Simulation summary

At the rev-vdW-DF2 level, Pd in place of one Ru atom 3.0 Å below the Ru(10-10) surface shows a height h of Pd above the top atoms of the bare surface of -3.01 Å, a shift of Pd from its lattice site of 0.01 Å, a shortest Pd–Ru distance of 2.68 Å, a Bader effective charge of Pd of -0.24 e and a maximum host-atom displacement of 0.03 Å.